Simulation summary

With r²SCAN+rVV10, we obtain for Sc2O (P-3m1) a net magnetic moment μ of 0.00 Bohr magnetons per atom. Calculations on monoclinic AlO(OH) (#12) with r²SCAN yield a net magnetic moment μ of 0.00 Bohr magnetons per atom. With r²SCAN+rVV10, we obtain for rhombohedral CuHg₃Br₇ (copper mercury bromide) (#148) a net magnetic moment μ of 0.00 Bohr magnetons per atom. With r²SCAN, we obtain for orthorhombic LaCeLuPN₅ (#69) a net magnetic moment μ of 0.00 Bohr magnetons per atom. With r²SCAN, we obtain for trigonal Bi₂Cd₃I₁₂ (bismuth cadmium iodide) (#162) a net magnetic moment μ of 0.00 Bohr magnetons per atom. Calculations on rhombohedral CsBaBi₂Ta₃O₁₂ (#166) with r²SCAN yield a net magnetic moment μ of 0.00 Bohr magnetons per atom. Calculations on cubic MgSc₂O₄ (magnesium scandium oxide) (#227) with GGA-PBEsol yield a net magnetic moment μ of 0.00 Bohr magnetons per atom. With r²SCAN+rVV10, we obtain for tetragonal CaMg₃Se₄ (calcium magnesium selenide) (#123) a net magnetic moment μ of 0.00 Bohr magnetons per atom. With r²SCAN, we obtain for trigonal Zr₄Tl₂C₂N (#164) (remark: the magnetic order is undecided) a net magnetic moment μ of 0.06 Bohr magnetons per atom. With r²SCAN, we obtain for monoclinic ThN₂ (thorium nitride) (#12) a net magnetic moment μ of 0.00 Bohr magnetons per atom. Calculations on Ge2TeS3 (I-4) with r²SCAN yield a net magnetic moment μ of 0.00 Bohr magnetons per atom. Calculations on RbK5Si12O27 (P321) with r²SCAN+rVV10 yield a net magnetic moment μ of 0.00 Bohr magnetons per atom.